Formula & Space group & System & Theory & Remark & Density of electronic states g(E) within roughly 0.4 eV on either side of the Fermi level [states/eV per atom] \\
\hline
TiMoAl6 & C2/m & - & RPBE+U & - & 0.229 \\
AuAg & R-3m & neutral N interstitial, 32-atom cell & PBE & doubtful & 0.327 \\